{"formula": "near-interfacial H_i defect in an a-Al2O3/a-In3GaZn2O8 stack", "case": "2.1 Å into the amorphous In3GaZn2O8 from interface 1, bonded to 1 O at charge +1, bonded to 1 In + 1 Zn at charge -1", "xc": "HISS", "remark": "one site in one model; one charge is only metastable; the glass itself may hold the carrier; includes a wider rearrangement of the stack; the same calculation in HSE06 missed its lab check", "Et − Ev (+1/-1), a-In3GaZn2O8 [eV]": 3.91}
{"formula": "uncovered (0001) face of ruthenium", "case": "C atom (in C2H6N; bonded to 3 H and N; one of 2 alike) of the adsorbed product of the step Hf(NMe2)4 → Hf(NMe2)3* + NMe2*, coverage 0.99 per nm²", "xc": "PBEsol ΔSCF on r2SCAN+rVV10 geometries", "remark": "not checked against measurements; the product may have lower forms", "vacuum-referenced C 1s binding-energy shift (work function of the adsorbate-free surface added) vs. C bonded to 3 H and N in gas-phase tetrakis(dimethylamino)hafnium [eV]": -0.59}
{"formula": "Ir (iridium)", "sg": "Fm-3m", "case": "unsupported (111) film with a thickness of 1.78 nm, made, 8 atomic layers, 300 K, current along [1-21]", "xc": "r2SCAN meta-GGA", "remark": "not checked against measurements", "width-normalized ballistic conductance at ΔEF = -0.2 eV [G₀/nm]": 41.0, "width-normalized ballistic conductance at ΔEF = -0.1 eV [G₀/nm]": 39.9, "width-normalized ballistic conductance at ΔEF = +0.1 eV [G₀/nm]": 37.5, "width-normalized ballistic conductance at ΔEF = +0.2 eV [G₀/nm]": 36.5}
{"formula": "TiSi (titanium monosilicide)", "sg": "Pnma", "case": "(111) surface, outer planes as cut: Si/Si/Ti/Si at depths of 0.0/0.3/1.0/1.1 Å, axes: 6.5 × 3.6 × 5.0 Å", "xc": "RPBE//rev-vdW-DF2", "remark": "not checked against measurements", "work function φ [eV]": 4.55}
{"formula": "Si-terminated C54 TiSi2(111) slab with P substituted at one Si site 4.4 Å below the surface", "case": "axes a < b < c", "xc": "rev-vdW-DF2", "remark": "this method missed its lab check on pure metals; the clean surface is partly reconstructed", "substitutional impurity formation energy (μ_P set by gaseous PH3 minus 3/2 H2, μ_Si by bulk solid Si) [eV]": -0.66}
{"formula": "a-Ta2O5 with a surface OH coverage of 4.7 per nm²", "case": "reaction O-H* + MoCl5 → O-MoCl4* + HCl at a full inhibitor layer of (dimethylamino)trimethylsilane (bound by SiMe3(NMe2) + H* → SiC3H9* + C2H7N; 3.9 per nm²), 1.27 nm² cell, gas at 10 Pa", "xc": "transition-state theory on HSE06-D3(BJ)//r2SCAN+rVV10", "remark": "not checked against measurements; a surface atom is drawn up, over an unknown barrier; from a constrained structure, not a true saddle; one patch of a glass that a learned potential made; the slab has a lower form; with estimated vibrations", "log k (base 10, k in s⁻¹) for the surface reaction from the adsorbed state at 400 °C": -19.4}
{"formula": "diamond cubic Si", "sg": "Fd-3m", "case": "interstitial Nb, charge +1, spin 1, about C3v symmetry, nucleus: Nb with 10 Si at 2.44 to 2.81 Å, part of the defect and with the most spin", "xc": "r2SCAN on HSE06 geometries", "remark": "sensitive to the k-mesh", "net spin within the atom's Voronoi cell [electrons]": 0.735}
{"formula": "isolated system of one neutral nitrogen atom and one neutral scandium atom", "case": "lowest electronic state found, the interaction energy over the bare nuclei's repulsion", "xc": "scalar-relativistic r2SCAN", "remark": "not checked against measurements", "φ(r = 0.9 Å)": 0.0148, "φ(r = 1 Å)": 0.00863, "φ(r = 1.1 Å)": 0.00452, "φ(r = 1.2 Å)": 0.00169, "φ(r = 1.3 Å)": -0.000343, "φ(r = 1.4 Å)": -0.00178}
{"formula": "aqueous conversion of [Cu(C7H3NO4)(H2O)2] (square pyramidal, doublet, ligand bound by 2 carboxyl O and 1 ring N) to [Cu(C7H3NO4)(H2O)3] (octahedral, doublet, ligand bound by 2 carboxyl O and 1 ring N)", "case": "balanced by liquid water; ligand, in any protonation state: dipicolinate", "xc": "r2SCAN-D4/SMD//B3LYP-D4 with no outer waters", "remark": "not checked against measurements", "Gibbs energy change under standard-state conditions at 25 °C [kJ/mol]": 6.8}
{"formula": "gaseous ScCp", "case": "name: (cyclopentadienyl)scandium", "xc": "B2GP-PLYP-D3(BJ)//ωB97X-D3(BJ)", "remark": "not checked against measurements", "vertical ionization energy [eV]": 5.50, "AIE [eV]": 5.46, "vertical electron affinity (VEA) [eV]": 0.53, "AEA [eV]": 0.63, "first VDE of the corresponding monoanion [eV]": 0.63}
{"formula": "wurtzite-structure AlN containing 16.7 at.% zinc and 16.7 at.% titanium relative to total cations", "case": "(0001) film at 0% biaxial strain, one quasi-random Al32Zn8Ti8N48 cell, single domain", "xc": "r2SCAN meta-GGA", "remark": "the same calculation in r2SCAN+rVV10 missed its lab check", "d33,f along the film normal [pm/V]": 5.14}
{"formula": "a-In-Zn-O (cation ratio In:Zn = 5:1)", "case": "In atom (bonded to 6 O; 2.62 Å from the defect) at interstitial H (charge -1; as H on metal; nearest metals In at 1.8 Å, In at 2.6 Å, In at 2.7 Å, In at 3.0 Å and In at 3.1 Å)", "xc": "r2SCAN meta-GGA", "remark": "not checked against measurements; a learned potential made the glass; usually not the lowest form at this charge; without the cell's charged background, about 0.2 eV higher per unit of positive charge; with the core hole its sign may differ", "In 1s binding energy shift without final-state effects, relative to the In average in the defect-free film [eV]": -0.28, "ΔEB(In 1s, initial state) with respect to the same site in the defect-free cell [eV]": 0.17}
{"formula": "clean (110) facet of Mo", "case": "reaction MoOF4 → MoOF3* + F* at a full inhibitor layer of acetylacetone (enol) (bound by Hacac → C5H7O2* + ½ H2; 3.3 per nm²), 1.54 nm² cell, gas at 10 Pa", "xc": "transition-state theory on rev-vdW-DF2//r2SCAN+rVV10", "remark": "not checked against measurements; each molecule is taken to wait as the bound ion; from a constrained structure, not a true saddle; other bonds change too; the top may be a constrained point on the way into the layer; with estimated vibrations", "log10 of the reverse rate constant in s⁻¹ at 400 °C": 3.7}
{"formula": "fluorinated monoclinic HfO2(-111), with 18.3 F per nm²", "case": "ligand transfer F* + BCl3 → Cl* + BFCl2, which hands Cl to a top Hf atom (originally bonded to 5 F and 3 O; already with 1 Cl in place of as many F), 1.31 nm² cell", "xc": "transition-state theory on RPBE//r2SCAN+rVV10", "remark": "r2SCAN+rVV10 missed its lab check on barriers; a lower path may exist; a surface atom is also pulled from its site; the starting surface has a lower form; the surface is metastable, as it has a lower form", "lg(r/s⁻¹) per free surface site at 150 °C, starting from the gas at a pressure of 1 Torr": -9.0, "lg(r/s⁻¹) per free surface site at 250 °C, starting from the gas at a pressure of 1 Torr": -7.0, "lg(r/s⁻¹) per free surface site at 350 °C, starting from the gas at a pressure of 1 Torr": -5.7}
{"formula": "O in place of one Ta atom 3.3 Å below the Si-terminated TaSi2(10-12) surface", "case": "O relaxes off the site", "xc": "rev-vdW-DF2", "remark": "this method missed its lab check on pure metals", "substitutional formation energy E_f (μ_O from gaseous H2O minus H2, μ_Ta from bulk solid Ta) [eV]": 3.33, "energy change on moving the impurity to this site from an equivalent site 4.2 Å below the surface [eV]": -0.50}
{"formula": "In-Ga-Zn oxide (amorphous, 5:1:6 metal atomic ratio)", "case": "O atom (bonded to 2 In, 1 Ga and 1 Zn; 3.26 Å from the defect) at an O vacancy (charge +2; the missing O was bonded to 1 In and 3 Zn; nearest metals Zn at 2.0 Å, In at 2.3 Å, Zn at 2.4 Å, Zn at 2.5 Å and In at 3.6 Å)", "xc": "HSE06 on r2SCAN geometries", "remark": "such values missed their lab check; a learned potential made the glass", "¹⁷O quadrupolar coupling constant C_Q [MHz]": 2.41}
{"formula": "single W adatom on α-cristobalite SiO2(101) with 4.9 Si-CH3 per nm²", "case": "unreacted with the surface", "xc": "r2SCAN+rVV10", "remark": "this method missed its lab check; rests on an intact structure that is metastable against reacting with the surface", "adatom adsorption energy vs. free atom, sign chosen so that positive means bound [eV]": 0.33}
{"formula": "Er-doped polar orthorhombic ZrO2 (Pca2₁) with Er on 6.25% of cation sites and charge-compensating vacancies on 1.56% of O sites", "case": "stress-free, one quasi-random Zr30Er2O63 cell", "xc": "DFT (PBEsol)", "mean static dielectric constant at fixed strain": 26.4, "static dielectric constant along the long a axis at fixed strain": 22.3, "strain-clamped static dielectric constant εbb": 28.2, "clamped static relative permittivity along the polar axis c": 28.8}
{"formula": "aqueous cleavage of the Si-N bond of SiF3-N(SiH3)2 (a cluster model of silicon nitride) by water (helped by NH4⁺)", "case": "3 further explicit waters, etchant at 1 mol/L, associative path", "xc": "r2SCAN-D4/SMD//B3LYP-D4", "remark": "this method missed its lab check; ωB97M-V's Si-N barriers are far below those from measured etch rates", "activation free energy at 25 °C (largest rise from the reactants or any earlier minimum) [kJ/mol]": 38.5, "log10 k (Eyring, per bond, k in s⁻¹, 25 °C, 1 M etchant)": 6.1}
{"formula": "first intermediate in the aqueous cleavage of the Si-H bond of Si-H on the dimer of a nine-atom cage cut from Si(100) and capped with H (a cluster model of silicon) by F⁻", "case": "3 further explicit waters, etchant at 1 mol/L, associative path; at this point: adduct", "xc": "B3LYP-D4/C-PCM", "d(Si–H) for the bond to the leaving group [Å]": 1.497, "new Si–O bond length [Å]": 1.879, "angle between the newly formed bond and the leaving-group bond [degrees]": 90}
{"formula": "In-Ga-Zn oxide (amorphous, 1:3:2 metal atomic ratio)", "case": "O atom (bonded to 1 In, 2 Ga and 1 Zn; 2.45 Å from the defect) at interstitial H (charge +1; as a hydroxyl; nearest metals Zn at 2.4 Å, Zn at 2.5 Å, In at 2.6 Å, Ga at 2.6 Å and In at 2.7 Å)", "xc": "r2SCAN meta-GGA", "remark": "such values missed their lab check; a learned potential made the glass", "¹⁷O quadrupolar coupling constant C_Q [MHz]": -1.18, "electric field gradient asymmetry parameter": 0.35}
{"formula": "gas-phase dissociation PH2(vinyl) → PH(vinyl) + H", "xc": "PBE0-D3(BJ)//ωB97X-D3(BJ)", "remark": "not checked against measurements", "bond cleavage energy at 0 K [eV]": 3.07}
{"formula": "regular Si-O bond near the a-La2O3/a-SiO2 interface", "case": "2.7 Å into the amorphous SiO2 from interface 1, total charge 0, reaction: Si-O + H2 → Si-H + H-O", "xc": "HSE06 hybrid DFT", "remark": "one path at one site in one model; may include a change elsewhere in the stack; not checked against measurements", "EIS relative to neutral site + H2(g) [eV]": 0.56, "ETS − E(site⁰) − E(H2, gas) [eV]": 2.40, "final-state energy relative to the isolated neutral site and gas-phase H2 [eV]": 0.54}
{"formula": "freestanding (110)-oriented film of rocksalt MgO (Fm-3m, 10 cation layers thick)", "case": "2×2 cell, with 2 HCl taken up on each face per 50 Å² cell", "xc": "r2SCAN+rVV10", "remark": "not checked against measurements", "E_surf (mean of both faces, relative to the crystal and free HCl at 0 K) [J/m^2]": 0.66, "energy relative to the bulk rock salt (Fm-3m) phase and free HCl at 0 K [meV per cation]": 102.7, "mean HCl uptake energy per molecule, relative to the adsorbate-free film (negative if downhill) [eV]": -3.157}
{"formula": "Al (aluminum)", "sg": "Fm-3m", "case": "H_i–H_i defect pair, 108-site supercell", "xc": "RPBE on rescaled r2SCAN geometries", "remark": "not checked against measurements; takes r2SCAN's k-mesh correction, which is too large for this functional", "binding energy (most stable structure identified, positive for attraction and negative for repulsion) [eV]": 0.062}
{"formula": "isolated system of one neutral manganese atom and one neutral platinum atom", "case": "lowest electronic state found, head-on collision, by centre-of-mass energy", "xc": "scalar-relativistic LDA", "remark": "not checked against measurements; lacks spin-orbit coupling, which matters here", "classical turning point at 1 eV [Å]": 1.650, "classical turning point at 3 eV [Å]": 1.598, "classical turning point at 10 eV [Å]": 1.477, "classical turning point at 30 eV [Å]": 1.295, "classical turning point at 100 eV [Å]": 1.068}
{"formula": "interstitial H in amorphous InGaZnO4 (cooled at 270 K/ps)", "case": "charge -1, as a hydroxyl whose O is bonded to Zn at 2.03 Å, Ga at 2.04 Å, Zn at 2.08 Å, with the next O 1.66 Å from H", "xc": "r2SCAN meta-GGA", "remark": "a learned potential made the glass; this method's wavenumbers just missed their lab check", "harmonic O–H stretch wavenumber [cm-1]": 3157, "O–H distance [Å]": 0.991, "Bader charge of H [e]": 0.61}
{"formula": "interstitial H near the interface of amorphous HfO2 on amorphous InGa3Zn2O8", "case": "0.9 Å into the amorphous InGa3Zn2O8 from interface 1, bonded to 1 O at charge +1, bonded to 1 O at charge -1", "xc": "HSE06 hybrid DFT", "remark": "one site in one model; the H stays a proton, with its electrons on the stack's own atoms; this method missed its lab check", "isotropic hyperfine coupling constant A_iso of the 115In nucleus with the most spin density, charge state 0 [MHz]": 4647.9}
{"formula": "gaseous Co(CO)2(NO)(CNMe)", "case": "name: dicarbonyl(methyl isocyanide)(nitrosyl)cobalt", "xc": "r2SCAN-D4//ωB97X-D3(BJ)", "remark": "not checked against measurements", "AIE [eV]": 7.74, "AEA [eV]": 0.80, "first VDE of the corresponding monoanion [eV]": 1.49}
{"formula": "the aqueous cleavage of the Ge-O bond of GeF3-OSiH3 (a cluster model of SiGe's oxide) by HF with H3O⁺", "case": "3 further explicit waters, etchant at 1 mol/L, its parts already together, associative path", "xc": "ωB97M-V/C-PCM//B3LYP-D4", "remark": "this method missed its lab check; rough, as its top isn't a saddle", "activation free energy at 25 °C (largest rise from the reactants or any earlier minimum) [kJ/mol]": 54.8, "decadic logarithm of the Eyring–Polanyi rate per bond in s⁻¹ at 25 °C with the pre-formed etchant complex at 1 mol dm⁻³": 3.2}
{"formula": "NiSi", "sg": "Pnma", "case": "free-standing 1.84 nm thick (010) film, 11 atomic layers", "xc": "r2SCAN meta-GGA", "density of states at the Fermi level [states/(eV atom)]": 0.348}
{"formula": "monoclinic ZrO2 of space group P21/c doped with La at a 6.25% cation-site fraction and F at a 3.12% anion-site fraction", "case": "stress-free, one quasi-random Zr30La2O62F2 cell", "xc": "r2SCAN+rVV10", "remark": "not checked against measurements", "one third of the trace of the optical dielectric tensor": 4.80}